Relaxed structures from a DFT study of NO adsorbed on bare Al(111)

They can include metastable forms and reference structures, such as a clean host or a free molecule. Learned potentials proposed many of the starting structures, and made any amorphous part.

A slab (Al64NO), relaxed in r2SCAN+rVV10 with the first 32 atoms held:
66
Lattice="11.281 0 0 -5.6405 9.7697 0 0 0 24" pbc="T T F"
Al 0 1.628 5
Al 2.82 1.628 5
Al 5.641 1.628 5
Al 8.461 1.628 5
Al -1.41 4.071 5
Al 1.41 4.071 5
Al 4.23 4.071 5
Al 7.051 4.071 5
Al -2.82 6.513 5
Al 0 6.513 5
Al 2.82 6.513 5
Al 5.641 6.513 5
Al -4.23 8.956 5
Al -1.41 8.956 5
Al 1.41 8.956 5
Al 4.23 8.956 5
Al 1.41 0.814 7.303
Al 4.23 0.814 7.303
Al 7.051 0.814 7.303
Al 9.871 0.814 7.303
Al 0 3.257 7.303
Al 2.82 3.257 7.303
Al 5.641 3.257 7.303
Al 8.461 3.257 7.303
Al -1.41 5.699 7.303
Al 1.41 5.699 7.303
Al 4.23 5.699 7.303
Al 7.051 5.699 7.303
Al -2.82 8.141 7.303
Al 0 8.141 7.303
Al 2.82 8.141 7.303
Al 5.641 8.141 7.303
Al 8.468 0 9.612
Al 1.384 2.441 9.593
Al 4.218 2.441 9.579
Al 7.06 2.441 9.612
Al 9.87 2.438 9.619
Al -2.813 4.9 9.614
Al 0.016 4.87 9.591
Al 2.805 4.868 9.572
Al 5.63 4.873 9.577
Al -1.411 7.32 9.627
Al 1.426 7.315 9.595
Al 4.221 7.332 9.575
Al 7.041 7.34 9.602
Al -0.029 9.744 9.643
Al -5.633 9.767 9.625
Al -2.825 9.767 9.618
Al 5.584 6.48 11.835
Al -0.015 1.638 11.949
Al 2.795 1.695 11.857
Al 5.642 1.669 11.886
Al 1.408 4.066 11.922
Al 4.227 4.055 11.882
Al 7.054 4.072 11.93
Al 0.053 6.471 11.941
Al 2.866 6.48 11.863
Al 8.479 1.64 11.954
Al -1.395 4.096 11.955
Al -2.846 6.459 12.007
Al -4.298 8.971 12.037
Al 1.492 8.991 11.959
Al 4.236 8.951 11.956
Al -1.395 9.069 12.237
O 0.086 8.125 12.732
N -2.855 8.122 12.761

A slab (Al64NO), relaxed in rev-vdW-DF2 with the first 32 atoms held:
66
Lattice="11.4311 0 0 -5.7155 9.8996 0 0 0 24.3192" pbc="T T F"
Al 0 1.65 5.066
Al 2.857 1.65 5.066
Al 5.716 1.65 5.066
Al 8.573 1.65 5.066
Al -1.429 4.125 5.066
Al 1.429 4.125 5.066
Al 4.286 4.125 5.066
Al 7.145 4.125 5.066
Al -2.857 6.6 5.066
Al 0 6.6 5.066
Al 2.857 6.6 5.066
Al 5.716 6.6 5.066
Al -4.286 9.075 5.066
Al -1.429 9.075 5.066
Al 1.429 9.075 5.066
Al 4.286 9.075 5.066
Al 1.429 0.825 7.4
Al 4.286 0.825 7.4
Al 7.145 0.825 7.4
Al 10.002 0.825 7.4
Al 0 3.3 7.4
Al 2.858 3.3 7.4
Al 5.716 3.3 7.4
Al 8.573 3.3 7.4
Al -1.429 5.775 7.4
Al 1.429 5.775 7.4
Al 4.286 5.775 7.4
Al 7.145 5.775 7.4
Al -2.857 8.249 7.4
Al 0 8.249 7.4
Al 2.858 8.249 7.4
Al 5.716 8.249 7.4
Al 5.706 0.001 9.713
Al -1.412 2.469 9.738
Al 4.3 2.458 9.719
Al 7.15 2.472 9.723
Al 5.737 4.947 9.719
Al -2.863 4.957 9.713
Al -4.292 7.436 9.738
Al -1.434 7.428 9.714
Al -2.87 9.898 9.738
Al 2.872 9.888 9.738
Al 0 0 9.777
Al 1.446 2.481 9.753
Al 2.868 4.944 9.783
Al 0.012 4.976 9.773
Al 1.412 7.401 9.773
Al 4.29 7.407 9.754
Al -1.435 4.104 12.022
Al 4.359 4.084 12.046
Al 1.444 9.092 12.022
Al 2.898 1.612 12.126
Al 5.749 1.621 12.08
Al 8.602 1.634 12.081
Al 7.186 4.11 12.08
Al -2.878 6.601 12.053
Al 5.769 6.583 12.127
Al -4.297 9.081 12.13
Al -1.441 9.091 12.053
Al 0.009 1.628 12.159
Al 1.449 3.969 12.192
Al 3.005 6.663 12.194
Al 4.31 9.079 12.16
Al -0.071 6.642 12.263
N 1.651 5.647 13.008
O 0.617 6.244 13.865

A slab (Al64NO), relaxed in vdW-DF2 with the first 32 atoms held:
66
Lattice="11.5698 0 0 -5.7849 10.0198 0 0 0 24.6144" pbc="T T F"
Al 0 1.67 5.128
Al 2.892 1.67 5.128
Al 5.785 1.67 5.128
Al 8.678 1.67 5.128
Al -1.446 4.175 5.128
Al 1.446 4.175 5.128
Al 4.338 4.175 5.128
Al 7.231 4.175 5.128
Al -2.892 6.68 5.128
Al 0 6.68 5.128
Al 2.892 6.68 5.128
Al 5.785 6.68 5.128
Al -4.338 9.185 5.128
Al -1.446 9.185 5.128
Al 1.446 9.185 5.128
Al 4.338 9.185 5.128
Al 1.446 0.835 7.49
Al 4.338 0.835 7.49
Al 7.231 0.835 7.49
Al 10.124 0.835 7.49
Al 0 3.34 7.49
Al 2.892 3.34 7.49
Al 5.785 3.34 7.49
Al 8.678 3.34 7.49
Al -1.446 5.845 7.49
Al 1.446 5.845 7.49
Al 4.338 5.845 7.49
Al 7.231 5.845 7.49
Al -2.892 8.349 7.49
Al 0 8.349 7.49
Al 2.892 8.349 7.49
Al 5.785 8.349 7.49
Al -1.424 2.477 9.844
Al 4.348 2.484 9.829
Al 7.228 2.507 9.83
Al 5.809 5.012 9.83
Al -4.315 7.509 9.848
Al -2.876 10.002 9.847
Al 2.927 10.014 9.844
Al 1.472 2.495 9.87
Al -2.885 5.02 9.856
Al 0.008 5.034 9.858
Al 2.898 5.007 9.901
Al -1.418 7.499 9.891
Al 1.43 7.496 9.858
Al 4.361 7.498 9.87
Al -5.756 10.003 9.913
Al -0.005 10.009 9.856
Al 8.755 1.625 12.225
Al 5.831 1.652 12.219
Al -1.453 4.095 12.172
Al 4.403 4.138 12.171
Al 7.27 4.144 12.219
Al 1.511 9.23 12.171
Al 0.075 1.598 12.347
Al 2.954 1.639 12.282
Al 1.42 4.03 12.343
Al -2.812 6.628 12.278
Al 5.846 6.642 12.284
Al 3.008 6.772 12.342
Al -4.25 9.134 12.286
Al -1.364 9.147 12.275
Al 4.438 9.155 12.348
N 1.505 5.812 13.014
Al -0.194 6.801 13.247
O 0.923 6.149 14.472

A slab (Al64NO), relaxed in RPBE with the first 32 atoms held:
66
Lattice="11.4942 0 0 -5.7471 9.9543 0 0 0 24.4536" pbc="T T F"
Al 0 1.659 5.095
Al 2.873 1.659 5.095
Al 5.748 1.659 5.095
Al 8.621 1.659 5.095
Al -1.437 4.148 5.095
Al 1.437 4.148 5.095
Al 4.31 4.148 5.095
Al 7.184 4.148 5.095
Al -2.873 6.636 5.095
Al 0 6.636 5.095
Al 2.873 6.636 5.095
Al 5.748 6.636 5.095
Al -4.31 9.125 5.095
Al -1.437 9.125 5.095
Al 1.437 9.125 5.095
Al 4.31 9.125 5.095
Al 1.437 0.829 7.441
Al 4.31 0.829 7.441
Al 7.184 0.829 7.441
Al 10.058 0.829 7.441
Al 0 3.319 7.441
Al 2.873 3.319 7.441
Al 5.748 3.319 7.441
Al 8.621 3.319 7.441
Al -1.437 5.807 7.441
Al 1.437 5.807 7.441
Al 4.31 5.807 7.441
Al 7.184 5.807 7.441
Al -2.873 8.295 7.441
Al 0 8.295 7.441
Al 2.873 8.295 7.441
Al 5.748 8.295 7.441
Al 5.737 0 9.764
Al 11.491 0.001 9.819
Al -1.423 2.485 9.787
Al 1.45 2.496 9.8
Al 4.319 2.474 9.767
Al 7.187 2.487 9.772
Al -2.878 4.986 9.764
Al 0.012 5.003 9.829
Al 2.878 4.974 9.83
Al 5.763 4.977 9.767
Al 1.42 7.442 9.829
Al -4.315 7.477 9.783
Al -1.436 7.465 9.771
Al 4.31 7.451 9.801
Al 2.883 9.945 9.787
Al -2.886 9.952 9.783
Al 5.771 1.637 12.13
Al 8.641 1.648 12.138
Al -1.452 4.127 12.081
Al 4.373 4.112 12.098
Al 7.215 4.138 12.13
Al -2.894 6.639 12.108
Al -1.45 9.141 12.108
Al 1.447 9.151 12.081
Al 0.004 1.641 12.202
Al 2.903 1.625 12.165
Al 1.45 4.012 12.248
Al 5.791 6.627 12.166
Al 2.999 6.695 12.25
Al -4.322 9.132 12.17
Al 4.328 9.131 12.203
Al -0.061 6.672 12.348
N 1.668 5.674 13.134
O 0.619 6.279 13.972

A slab (Al64NO), relaxed in rev-vdW-DF2 with the first 32 atoms held:
66
Lattice="11.4311 0 0 -5.7155 9.8996 0 0 0 24.3192" pbc="T T F"
Al 0 1.65 5.066
Al 2.857 1.65 5.066
Al 5.716 1.65 5.066
Al 8.573 1.65 5.066
Al -1.429 4.125 5.066
Al 1.429 4.125 5.066
Al 4.286 4.125 5.066
Al 7.145 4.125 5.066
Al -2.857 6.6 5.066
Al 0 6.6 5.066
Al 2.857 6.6 5.066
Al 5.716 6.6 5.066
Al -4.286 9.075 5.066
Al -1.429 9.075 5.066
Al 1.429 9.075 5.066
Al 4.286 9.075 5.066
Al 1.429 0.825 7.4
Al 4.286 0.825 7.4
Al 7.145 0.825 7.4
Al 10.002 0.825 7.4
Al 0 3.3 7.4
Al 2.858 3.3 7.4
Al 5.716 3.3 7.4
Al 8.573 3.3 7.4
Al -1.429 5.775 7.4
Al 1.429 5.775 7.4
Al 4.286 5.775 7.4
Al 7.145 5.775 7.4
Al -2.857 8.249 7.4
Al 0 8.249 7.4
Al 2.858 8.249 7.4
Al 5.716 8.249 7.4
Al 8.587 0.002 9.732
Al 1.405 2.466 9.712
Al 4.282 2.47 9.709
Al 0.024 4.923 9.715
Al 2.849 4.925 9.695
Al 5.713 4.933 9.709
Al -4.292 7.437 9.732
Al 1.454 7.406 9.715
Al 4.283 7.424 9.698
Al -5.707 9.895 9.743
Al -2.862 9.891 9.745
Al 7.162 2.471 9.753
Al 10.002 2.463 9.75
Al -2.841 4.96 9.75
Al -1.422 7.411 9.753
Al -0.033 9.868 9.773
Al 2.833 1.712 12.003
Al 4.305 4.095 12.047
Al 2.917 6.561 12.009
Al 5.681 6.554 11.989
Al -0.015 1.643 12.104
Al 5.733 1.685 12.054
Al 8.604 1.661 12.14
Al -1.393 4.139 12.137
Al 1.435 4.111 12.077
Al 7.175 4.123 12.121
Al 0.062 6.561 12.086
Al 1.546 9.117 12.103
Al 4.312 9.062 12.109
Al -2.845 6.534 12.168
Al -4.35 9.083 12.195
Al -1.395 9.218 12.43
N -2.869 8.232 12.876
O 0.109 8.247 12.859

A slab (Al64NO), relaxed in vdW-DF2 with the first 32 atoms held:
66
Lattice="11.5698 0 0 -5.7849 10.0198 0 0 0 24.6144" pbc="T T F"
Al 0 1.67 5.128
Al 2.892 1.67 5.128
Al 5.785 1.67 5.128
Al 8.678 1.67 5.128
Al -1.446 4.175 5.128
Al 1.446 4.175 5.128
Al 4.338 4.175 5.128
Al 7.231 4.175 5.128
Al -2.892 6.68 5.128
Al 0 6.68 5.128
Al 2.892 6.68 5.128
Al 5.785 6.68 5.128
Al -4.338 9.185 5.128
Al -1.446 9.185 5.128
Al 1.446 9.185 5.128
Al 4.338 9.185 5.128
Al 1.446 0.835 7.49
Al 4.338 0.835 7.49
Al 7.231 0.835 7.49
Al 10.124 0.835 7.49
Al 0 3.34 7.49
Al 2.892 3.34 7.49
Al 5.785 3.34 7.49
Al 8.678 3.34 7.49
Al -1.446 5.845 7.49
Al 1.446 5.845 7.49
Al 4.338 5.845 7.49
Al 7.231 5.845 7.49
Al -2.892 8.349 7.49
Al 0 8.349 7.49
Al 2.892 8.349 7.49
Al 5.785 8.349 7.49
Al 2.873 0.001 9.842
Al 1.393 2.511 9.81
Al 0.034 4.985 9.826
Al 2.906 4.983 9.807
Al 5.816 4.968 9.848
Al 1.498 7.49 9.832
Al 4.374 7.504 9.808
Al 2.908 10.009 9.844
Al 0.007 0.006 9.854
Al 4.325 2.489 9.852
Al 7.233 2.476 9.9
Al 10.097 2.492 9.88
Al -2.857 5.004 9.901
Al -4.314 7.527 9.87
Al -1.428 7.5 9.85
Al -0.044 9.981 9.886
Al 2.765 1.78 12.122
Al 3.035 6.599 12.14
Al 5.845 6.598 12.147
Al 4.394 4.119 12.221
Al 1.424 4.189 12.212
Al 0.07 6.626 12.225
Al 8.647 1.617 12.327
Al -0.102 1.684 12.256
Al 5.745 1.654 12.263
Al -1.45 4.192 12.341
Al 1.683 9.13 12.259
Al 4.484 9.133 12.257
Al 7.29 4.147 12.353
Al -2.824 6.667 12.365
Al -4.293 9.266 12.391
O 0.199 8.313 13.043
N -2.808 8.388 13.073
Al -1.286 9.398 13.069

A slab (Al64NO), relaxed in RPBE with the first 32 atoms held:
66
Lattice="11.4942 0 0 -5.7471 9.9543 0 0 0 24.4536" pbc="T T F"
Al 0 1.659 5.095
Al 2.873 1.659 5.095
Al 5.748 1.659 5.095
Al 8.621 1.659 5.095
Al -1.437 4.148 5.095
Al 1.437 4.148 5.095
Al 4.31 4.148 5.095
Al 7.184 4.148 5.095
Al -2.873 6.636 5.095
Al 0 6.636 5.095
Al 2.873 6.636 5.095
Al 5.748 6.636 5.095
Al -4.31 9.125 5.095
Al -1.437 9.125 5.095
Al 1.437 9.125 5.095
Al 4.31 9.125 5.095
Al 1.437 0.829 7.441
Al 4.31 0.829 7.441
Al 7.184 0.829 7.441
Al 10.058 0.829 7.441
Al 0 3.319 7.441
Al 2.873 3.319 7.441
Al 5.748 3.319 7.441
Al 8.621 3.319 7.441
Al -1.437 5.807 7.441
Al 1.437 5.807 7.441
Al 4.31 5.807 7.441
Al 7.184 5.807 7.441
Al -2.873 8.295 7.441
Al 0 8.295 7.441
Al 2.873 8.295 7.441
Al 5.748 8.295 7.441
Al 2.865 4.953 9.745
Al 4.306 7.467 9.747
Al 8.633 0.003 9.783
Al 1.414 2.481 9.763
Al 4.304 2.482 9.758
Al 7.199 2.485 9.801
Al 10.056 2.482 9.798
Al -2.86 4.991 9.8
Al 0.02 4.957 9.766
Al 5.744 4.961 9.759
Al -4.315 7.478 9.782
Al -1.431 7.455 9.81
Al 1.458 7.45 9.767
Al -2.876 9.945 9.797
Al -0.03 9.923 9.824
Al -5.737 9.95 9.792
Al 5.706 6.592 12.046
Al 2.856 1.715 12.065
Al 5.757 1.692 12.11
Al 1.442 4.133 12.128
Al 4.325 4.119 12.102
Al 0.064 6.6 12.149
Al 2.931 6.598 12.062
Al -0.013 1.657 12.152
Al 8.646 1.67 12.185
Al 7.206 4.146 12.171
Al -1.409 4.168 12.185
Al -2.878 6.583 12.226
Al 4.331 9.116 12.156
Al 1.537 9.161 12.164
Al -4.366 9.131 12.25
Al -1.411 9.233 12.46
N -2.898 8.275 12.989
O 0.108 8.286 12.968
